Calculated properties

Q: What does r2SCAN meta-GGA give for orthorhombic Pa2CdO6 in Immm?
A: The electron mass (along c) is 1.9 m_e, the electron mass (along b) is 3.1 m_e and the electron mass (along a) is 5.1 m_e.

Q: What does r2SCAN+rVV10 give for Ce6US12 in R-3?
A: The states at the Fermi level is 1.05 per eV per atom.

Q: What does r2SCAN+U give for Sr2FeTaO6 in P21/c?
A: The nearest neighbours (Ta–O) is 1.98 Å, the nearest neighbours (Fe–O) is 2.02 Å and the nearest neighbours (Sr–O) is 2.56 Å.

Q: What does r2SCAN meta-GGA give for tetragonal AuCu2Y2 in P4/mbm?
A: The colour CIELAB (L*) is 79, the colour CIELAB (a*) is 0.00, the colour CIELAB (b*) is 21 and the colour CIELAB (C*) is 21.

Q: What does r2SCAN meta-GGA give for orthorhombic ZrCrAgS4 in Imma?
A: The distance to the next valence band of its spin is 0.00 eV.

Task: estimate the r2SCAN+rVV10 result for rhombohedral CrAgTe2 in R3m.
Answer: electron density of states mass 4.4 m_e, effective density of conduction states at 300 K 2.3e+20 per cm³, distance to the next conduction band of its spin 0.44 eV, hole mass 0.52 m_e, hole density of states mass 0.83 m_e and effective density of valence states at 300 K 1.9e+19 per cm³

Task: estimate the r2SCAN+rVV10 result for orthorhombic MgSrCs2Sb2 in Ibam.
Answer: energy above hull 23 meV/atom, cohesive energy 2.68 eV/atom, density 4.16 g/cm³ and formation energy with spin-orbit coupling -0.858 eV/atom

Q: What does HSE06 hybrid DFT give for Rb3CeTh2Se6 in C2/m?
A: The calculated band gap is 0.00 eV.